Zn₄P₆N₁₂O [I4̄3m, cubic], Sb on the Zn site (Sb_Zn), 1 of 8 replaced | DFT (r2SCAN) | net μ_spin per cell 1 μB | maximum spin magnetic moment on a single atom 0.215 μB
Ir₇Co [Fm3̄m, cubic], Cu on the Co site (Cu_Co), 1 of 4 replaced | DFT (r2SCAN) (remark: doubtful) | net μ_spin per cell 11.72 μB
Mn6FeGaN2 [Fm-3m], P substituting for N, 1 in 8 | HISS | net μ_spin per cell 101.1 μB | maximum spin magnetic moment on a single atom 3.721 μB
GaAlPAs [P3m1], neutral Al-on-P antisite, 36-atom cell | DFT-PBEsol (remark: doubtful: two programs disagree under PBEsol) | net μ_spin per cell 0.236 μB